## ScPd2ZnGa2 (P-3m1, #164)
r2SCAN meta-GGA results
plasma frequency: 5.63 eV
rms Fermi velocity: 6.55 ×10⁵ m/s
resistivity times mean free path: 10.6 ×10⁻¹⁶ Ω m²
lowest plasma frequency: 5.18 eV
highest plasma frequency: 5.84 eV
resistivity times mean free path along best axis: 10.1 ×10⁻¹⁶ Ω m²

## Eu3HgO (Pm-3m)
r2SCAN+rVV10 results
plasma frequency: 2.93 eV
rms Fermi velocity: 2.34 ×10⁵ m/s
resistivity times mean free path: 22.4 ×10⁻¹⁶ Ω m²
spin polarisation of current: -75 %

## Pt2Cu3Au (P4/mmm, #123)
r2SCAN meta-GGA results
plasma frequency: 6.74 eV
rms Fermi velocity: 7.85 ×10⁵ m/s
resistivity times mean free path: 8.97 ×10⁻¹⁶ Ω m²
lowest plasma frequency: 6.28 eV
highest plasma frequency: 6.96 eV
resistivity times mean free path along best axis: 8.06 ×10⁻¹⁶ Ω m²

## Y3P2Te (P-3m1, #164)
r2SCAN meta-GGA results
plasma frequency: 3.37 eV
rms Fermi velocity: 6.98 ×10⁵ m/s
resistivity times mean free path: 30.4 ×10⁻¹⁶ Ω m²
lowest plasma frequency: 1.70 eV
highest plasma frequency: 3.95 eV
resistivity times mean free path along best axis: 22.3 ×10⁻¹⁶ Ω m²